| Compound | Space group | System | Method | Remark | Result |
|---|---|---|---|---|---|
| Si7Ge | Cm | Al substituting for Si (site 5 of 7), 14.3% Al | GFN1-xTB (tight binding) | - | calculated HOMO-LUMO energy gap ΔE_HL 0.000 eV |
| K2PtBr4 | P4/mmm | Se substituting for Br, under +2.4% of biaxial strain in the (001) plane (on the ordered crystal's own axes), 12.5% Se | HSE06 | - | calculated HOMO-LUMO energy gap ΔE_HL 1.351 eV; total magnetic moment per cell 1 μ_B; max. atomic spin moment m_s 0.411 μ_B |
| W2S3Te | R3m | substitutional Ga impurity at the W site (Ga_W) (next to 3 S and 3 Te), 1 in every 8 substituted | PBE | - | calculated HOMO-LUMO energy gap ΔE_HL 0.000 eV |
| Al3InN4 | P-43m | neutral native N interstitial (N_i), 32 atoms per supercell | HSE06@PBE | - | calculated HOMO-LUMO energy gap ΔE_HL 2.074 eV; total magnetic moment per cell 1 μ_B; max. atomic spin moment m_s 0.154 μ_B |
| W3MoS4Te4 | P3m1 | substitutional Bi impurity at the Te site (Bi_Te) (site 4 of 4), with 8.33% bismuth | rev-vdW-DF2 | - | calculated HOMO-LUMO energy gap ΔE_HL 0.000 eV |
| Cd2HgS2Se | P3m1 | Bi substituting for Se, 1 in 4 | HSE06 | doubtful: the moment doesn't fit the electron count, so bands are partly filled on this k-mesh | calculated HOMO-LUMO energy gap ΔE_HL 0.000 eV; total magnetic moment per cell 1.467 μ_B; max. atomic spin moment m_s 0.573 μ_B |
| InGaAlP3 | P3m1 | Zn substituting for Ga, 1 in 4 | WC | - | calculated HOMO-LUMO energy gap ΔE_HL 0.000 eV |
| Sc4AlInN6 | Cmmm | neutral N vacancy (site 2 of 4), 24-atom cell | PBE | - | calculated HOMO-LUMO energy gap ΔE_HL 0.000 eV |
| MgSiN2 | R3m | substitutional C impurity at the N site (C_N) (4-fold site), with 12.5% carbon | HSEsol | - | calculated HOMO-LUMO energy gap ΔE_HL 0.000 eV; total magnetic moment per cell 0.998 μ_B; max. atomic spin moment m_s 0.395 μ_B |
| LiSrTiH6 | F-43m | substitutional Cd impurity at the Li site (Cd_Li), 1 in every 4 substituted | r2SCAN | - | calculated HOMO-LUMO energy gap ΔE_HL 0.000 eV |
| Ga4Al3PAs6 | R3m | substitutional Ge impurity at the Ga site (Ge_Ga) (site 1 of 4), with 25% germanium | PBE | - | calculated HOMO-LUMO energy gap ΔE_HL 0.000 eV |
| WTe2 | - | neutral Te antisite on the W site (Te_W) in a sheet, 36 atoms per supercell | HSE06 | - | calculated HOMO-LUMO energy gap ΔE_HL 0.466 eV |
| KO4I | I41/a | - | HSE06@PBE | - | calculated HOMO-LUMO energy gap ΔE_HL 4.070 eV |
| Sr3In6PbAs5 | P-62m | middle dopant–dopant configuration | HSEsol | - | calculated HOMO-LUMO energy gap ΔE_HL 0.000 eV |
| CaCl2-type GeO2 | - | substitutional N impurity at the O site (N_O), 1-in-16 doping, with -1% equibiaxial strain parallel to (100) | HSEsol | - | calculated HOMO-LUMO energy gap ΔE_HL 2.818 eV; total magnetic moment per cell 1 μ_B; max. atomic spin moment m_s 0.626 μ_B |
| BiSb7 | R3m | - | HSE03 | - | calculated HOMO-LUMO energy gap ΔE_HL 0.021 eV |
| SnSi5Ge6 | P3m1 | neutral Ge vacancy (site 4 of 6), 36-atom cell | GFN1-xTB (tight binding) | - | calculated HOMO-LUMO energy gap ΔE_HL 0.000 eV |
| Al3As2Sb | Cm | neutral Sb-on-Al antisite (next to 3 As and 1 Sb), 30-atom cell | HSE06@PBE | - | calculated HOMO-LUMO energy gap ΔE_HL 0.901 eV |
| InGaAs2 | P3m1 | N substituting for As (next to 3 Ga and 1 In), 1 in 18 | PBE | - | calculated HOMO-LUMO energy gap ΔE_HL 0.000 eV |
| Hf3ZrSe5Te3 | Pm | substitutional I impurity at the Se site (I_Se) (site 2 of 5), 1 in every 10 substituted | PBE | - | calculated HOMO-LUMO energy gap ΔE_HL 0.000 eV |
| zinc-blende CdO | - | neutral H interstitial (H_i), 32 atoms per supercell | PBE | - | calculated HOMO-LUMO energy gap ΔE_HL 0.000 eV |
| K6Si2O7 | P21/c | substitutional N impurity at the O site (N_O) (site 3 of 4), 1 in every 14 substituted | r2SCAN0 | - | calculated HOMO-LUMO energy gap ΔE_HL 3.839 eV; total magnetic moment per cell 1 μ_B; max. atomic spin moment m_s 0.541 μ_B |
| TaIrTe4 | - | Nb substituting for Ta in a sheet, 25% Nb | LAK | - | calculated HOMO-LUMO energy gap ΔE_HL 0.037 eV |
| Ge3Si | P3m1 | substitutional As impurity at the Ge site (As_Ge) (site 4 of 6), with 4.17% arsenic | MS2 | - | calculated HOMO-LUMO energy gap ΔE_HL 0.000 eV |
| CsSbO3 | Pm-3m | substitutional Sn impurity at the Sb site (Sn_Sb), with 25% tin | r2SCAN | - | calculated HOMO-LUMO energy gap ΔE_HL 0.000 eV |
| YSc4N5 | Immm | neutral Y-on-Sc antisite (site 1 of 2), 30-atom cell | PBE | - | calculated HOMO-LUMO energy gap ΔE_HL 0.000 eV |
| Mn5O8 | C2/m | neutral O vacancy defect (Vac_O) (site 2 of 3), 26 atoms per supercell | optB88-vdW | - | calculated HOMO-LUMO energy gap ΔE_HL 0.000 eV |
| PbCdSSe | R3m | neutral S vacancy defect (Vac_S), 28 atoms per supercell | HSE06@PBE | doubtful | calculated HOMO-LUMO energy gap ΔE_HL 0.377 eV |
| Ge2Si5 | P1 | neutral Si vacancy defect (Vac_Si) (site 8 of 10), 28 atoms per supercell | LDA | - | calculated HOMO-LUMO energy gap ΔE_HL 0.000 eV |
| SnSiGe2 | P3m1 | - | optB88-vdW | - | calculated HOMO-LUMO energy gap ΔE_HL 0.000 eV |
| Ge9Si | Cm | - | GFN1-xTB (tight binding) | - | calculated HOMO-LUMO energy gap ΔE_HL 0.053 eV |
| GeSiO4 | C2221 | substitutional N impurity at the O site (N_O) (site 1 of 2), with 6.25% nitrogen | HSE06@PBE | - | calculated HOMO-LUMO energy gap ΔE_HL 3.047 eV; total magnetic moment per cell 1 μ_B; max. atomic spin moment m_s 0.297 μ_B |